r2SCAN gives Cd replacing Zr at the I2 fault, (0001) plane, in zirconium in P63/mmc a distance from Cd to its nearest atom (on the site nearest the fault plane) of 3.192 Å, a distance from Cd to its nearest atom (far from the fault) of 3.168 Å and a relaxation volume (far from the fault) of -4.2 Å³.

r2SCAN predicts that an extra Cd atom in hydrogenated amorphous silicon nitride (SiN:H) with 20% H (charge 0, mean over cells' lowest sites) (remark: this method missed its lab check; the glass is a bond-switching model) has a distance from Cd to its nearest atom of 2.39 Å.